Simulation summary

isolated neutral Zn–Lu atom pair, classical trajectories on the repulsive branch of the lowest potential curve found, Zn impinging on stationary Lu, laboratory impact energy by scalar-relativistic r2SCAN (remark: not checked against measurements) -> nuclear stopping cross section at 137 eV 234 eV Å², nuclear stopping cross section at 412 eV 447 eV Å², nuclear stopping cross section at 1374 eV 860 eV Å², nuclear stopping cross section at 4121 eV 1450 eV Å²
AlH(N(CH3)3)* → Al(N(CH3)3)* + H* on Pt(111) by harmonic transition-state theory on optB88-vdW//rev-vdW-DF2 (remark: the same calculation in rev-vdW-DF2 missed its lab check on barriers; the saddle is mainly another motion than the bond's breaking) -> log10 kb (s⁻¹ per site, unit coverages) at 300 °C 6.6
amorphous InGaZnO4 with 6.9 OH per nm², reaction HfCl4 → HfCl3* + Cl* at a full inhibitor layer of (dimethylamino)trimethylsilane (bound by SiMe3(NMe2) + H* → SiC3H9* + C2H7N; 3.4 per nm²), 1.16 nm² cell by optB88-vdW//r2SCAN+rVV10 (remark: not checked against measurements; one patch of a glass that a learned potential made; the slab has a lower form) -> reaction energy with the products still adsorbed, referenced to the separated reactants 0.62 eV
stepped 4H-SiC(000-1) surface with bilayer steps, H-terminated except at the reaction site, reaction NH3(g) → NH2* + H* (dissociative adsorption) at two neighbouring atoms of a step's edge (bare Si and bare Si), in-plane supercell area 2.62 nm² by r2SCAN+rVV10 -> d(N–Si) at the TS (bond formed) 1.87 Å, d(H–Si) at the TS (bond formed) 2.07 Å, d(N–H) at the TS (bond cleaved) 1.19 Å, lower limit of the transition-state imaginary frequency 488 cm-1
monoclinic HfO2 in P21/c, C on O's site next to In on Hf's site, charge 0, at a 3-fold site of O, C1 symmetry, local vibrational mode: the only one, mainly a stretch of O-C by r²SCAN -> fractional contribution of the defect's carbon atom to the kinetic energy of the mode 0.59, squared amplitude of the normalised mass-weighted eigenvector on one O atom at a distance of 1.46 Å from the defect C 0.38
amorphous indium gallium oxide (2:1 In:Ga) with one O replaced by N, at an O position whose bonds to In were 2.14, 2.16, 2.20 and 2.38 Å long before the defect was created by r²SCAN (remark: a learned potential made the glass; not checked against measurements, and a related check on crystals missed; the RPA puts such levels lower in energy; one site in one model) -> (1+/1-) level's depth below the conduction band minimum 0.50 eV
AlN (wurtzite), Ga content 16.7% of cation sites, stress-free, one Al40Ga8N48 SQS, homogeneous ferroelectric reversal along the path through the layered-hexagonal nonpolar reference by LDA (remark: not checked against measurements) -> energy barrier to polarisation reversal, ΔEb 258.2 meV per formula unit, relative energy of the reversed state (initial state = 0, dopants not redistributed) 0.0 meV per formula unit
ZB gallium(III) arsenide, Mg on the Ga site, charge state -1 by r²SCAN -> off-center displacement of Mg 0.00 Å